DFT results

YBe2N2Cl (P-6m2) (under biaxial strain of -1.6% in the (0001) plane) was studied in GLLB-SC (remark: doubtful), where its hole effective mass mh* harmonically averaged over directions equals 1.115 mₑ.
Within r2SCAN, GeSi11 (P-4m2) is found to have a hole effective mass mh* harmonically averaged over directions of 0.212 mₑ.
Within rev-vdW-DF2, Ge2NI (Pmn2_1) is found to have a hole effective mass mh* harmonically averaged over directions of 0.381 mₑ.
Within rev-vdW-DF2, Ca2Sr2As2O (Cmm2) (under biaxial strain of +2% in the (100) plane) is found to have a hole effective mass mh* harmonically averaged over directions of 0.313 mₑ.
Within PBE+D3, orthorhombic tridymite (SiO2) (C222_1) (uniaxial strain ε = +2% along [010]) (remark: doubtful) is found to have a hole effective mass mh* harmonically averaged over directions of 2.738 mₑ.
calcite CaCO3 (R-3c) (+0.75% shear strain between [1-100] and [0001]) was studied in r2SCAN (remark: doubtful), where its hole effective mass mh* harmonically averaged over directions equals 2.648 mₑ.
Within rev-vdW-DF2, MoWSe4 (P-6m2) (under biaxial strain of +1.2% in the (0001) plane) is found to have a hole effective mass mh* harmonically averaged over directions of 0.864 mₑ, a strain-induced change in total energy of 3.952 meV/atom and a mean biaxial stress (tension positive) of 2.469 GPa.
In2Sc3N5 (Immm) was studied in PBE, where its hole effective mass mh* harmonically averaged over directions equals 0.518 mₑ.
Within r2SCAN, La4MgOS6 (P63mc) (+3% uniaxial strain along [0001], other dimensions held) is found to have a hole effective mass mh* harmonically averaged over directions of 0.832 mₑ.
SnZrMg4O8 (F-43m) was studied in r2SCAN (remark: doubtful), where its hole effective mass mh* harmonically averaged over directions equals 1.163 mₑ.
Within PW91, Cs2S3 (Cmc21) (+3.6% shear strain between [010] and [001]) is found to have a hole effective mass mh* harmonically averaged over directions of 3.394 mₑ, a strain-induced change in total energy of 0.964 meV/atom and a σ_shear of 0.242 GPa.
SrPbTi2O6 (P4/mmm) was studied in r2SCAN (remark: doubtful), where its hole effective mass mh* harmonically averaged over directions equals 1.413 mₑ.
Within PBE, Sn2CaBaO6 (P4/mmm) (remark: doubtful) is found to have a hole effective mass mh* harmonically averaged over directions of 2.125 mₑ.
Within optB88-vdW, h-BN (P6_3/mmc) (remark: doubtful) is found to have a hole effective mass mh* harmonically averaged over directions of 0.972 mₑ.
SrAl2HfO6 (Imm2) was studied in PBEsol (remark: doubtful), where its hole effective mass mh* harmonically averaged over directions equals 1.237 mₑ.
TaLuO4 (I-4m2) was studied in PBE, where its hole effective mass mh* harmonically averaged over directions equals 2.946 mₑ.
AuNaC2N2 (R-3) was studied in PBEsol (remark: doubtful), where its hole effective mass mh* harmonically averaged over directions equals 0.339 mₑ.
Within LAK, MnInBr3 (R3m) (remark: not the ground state; doubtful) is found to have a hole effective mass mh* harmonically averaged over directions of 0.491 mₑ.
Within GLLB-SC, Mg2Cl3Br (P3m1) is found to have a hole effective mass mh* harmonically averaged over directions of 0.959 mₑ.
GaBiYN3 (P3m1) was studied in PBE, where its hole effective mass mh* harmonically averaged over directions equals 0.270 mₑ.
AsBiSe2Te (R3m) was studied in PBE+D3(BJ) (remark: doubtful: the gap is so narrow that the bands may be inverted), where its hole effective mass mh* harmonically averaged over directions equals 0.122 mₑ.
CrKSSe (R3m) was studied in PBE, where its hole effective mass mh* harmonically averaged over directions equals 2.164 mₑ and its largest atomic spin magnetic moment equals 2.993 Bohr magnetons.
Within PBE, NbTaLi2S6 (R3) (under biaxial strain of +1% in the (0001) plane) is found to have a hole effective mass mh* harmonically averaged over directions of 0.760 mₑ, a strain-induced change in total energy of 1.021 meV/atom and a mean biaxial stress (tension positive) of 0.914 GPa.
Within r2SCAN, tetragonal ZrO2 (remark: doubtful: two programs disagree under PBEsol) is found to have a hole effective mass mh* harmonically averaged over directions of 1.520 mₑ.
ZrGeSi2O8 (C2) (under biaxial strain of -3% in the (100) plane) was studied in PW91 (remark: doubtful), where its hole effective mass mh* harmonically averaged over directions equals 2.946 mₑ.
Ga3InSe3S (P3m1) (under an applied pressure of 3 GPa) was studied in PBEsol+D3(BJ), where its hole effective mass mh* harmonically averaged over directions equals 0.194 mₑ.
Within PBE+D3(BJ), GaAlIn2SSe3 (P3m1) (uniaxial strain ε = -1.6% along [1-100]) is found to have a hole effective mass mh* harmonically averaged over directions of 0.280 mₑ, a strain-induced change in total energy of 1.505 meV/atom and a longitudinal stress in uniaxial tension (+) or compression (−) of -1.127 GPa.
Within mBJ, Al3P2As (P3m1) is found to have a hole effective mass mh* harmonically averaged over directions of 0.383 mₑ.
Within PBE, HfZrSi2O8 (I-4m2) (+2.25% shear strain between [110] and [001]) is found to have a hole effective mass mh* harmonically averaged over directions of 2.294 mₑ, a strain-induced change in total energy of 1.818 meV/atom and a σ_shear of 2.312 GPa.
Within PBEsol, PbZrBa2O6 (P4/mmm) (under biaxial strain of +0.5% in the (110) plane) (remark: doubtful) is found to have a hole effective mass mh* harmonically averaged over directions of 1.211 mₑ.
Within TPSS, Mg2GeSiO6 (Cc) (uniaxial strain ε = +3.6% along [010]) (remark: doubtful) is found to have a hole effective mass mh* harmonically averaged over directions of 4.146 mₑ.
Sc4Se3Te3 (P2/m) was studied in PBE+D3(BJ), where its hole effective mass mh* harmonically averaged over directions equals 0.269 mₑ.